* RbAlS₂ (space group C2/c, No. 15): DFT-HSE06 density ρ 2.508 g/cm3, mean NN distance 2.572 Å, lattice parameter a 7.579 Å, lattice parameter b 11.75 Å, unit-cell edge length c 5.754 Å, conventional unit cell angle β 114.1 degrees
* Sn₂CdBr₆ (space group P3̄1m, No. 162): r2SCAN+rVV10 density ρ 4.709 g/cm3, mean NN distance 2.846 Å, lattice parameter a 7.299 Å, unit-cell edge length c 6.338 Å, ⟨d⟩ from the Sn site to its 6 NNs 2.989 Å